Simulation summary

Task: estimate the HISS result for the V_Hf defect in orthorhombic HfO₂ (hafnium oxide) (Pca2₁) (spin-polarized, total moment 1 μB at charge state -1 and 0 μB at charge state -2) (remark: this method missed its lab check).
Answer: (−2/−1) defect level above the top of the valence band 2.42 eV and (−2/−1) defect level below the bottom of the conduction band 4.55 eV